DFT-r2SCAN run on monoclinic Ag1 Al1 Mg1 Se3 in Cm finished: direction-averaged hole mass mh (harmonic mean) = 0.963 mₑ
DFT-r2SCAN run on tetragonal ordered Hf0.5Zr0.25Ti0.25O2 in P-42m, (001) plane strained biaxially by +1% (remark: doubtful) finished: direction-averaged hole mass mh (harmonic mean) = 2.657 mₑ
DFT-PBEsol run on MgCu2TiS4 in I-4 (remark: doubtful) finished: direction-averaged hole mass mh (harmonic mean) = 1.151 mₑ
optPBE-vdW run on tetragonal Pb1 Te2 Zn1 in I-42d finished: direction-averaged hole mass mh (harmonic mean) = 0.662 mₑ